Calculated properties

aqueous [FeF3(OH)(H2O)2]⁻, octahedral, sextet / B3LYP-D4/C-PCM with 12 explicit outer waters / average Fe–F bond length 1.956 angstrom / mean Fe–OH bond distance 1.940 angstrom / average iron–water bond length 2.141 angstrom / H-bond count with outer waters (solute as donor) 5 / number of hydrogen bonds accepted from outer-sphere water molecules 7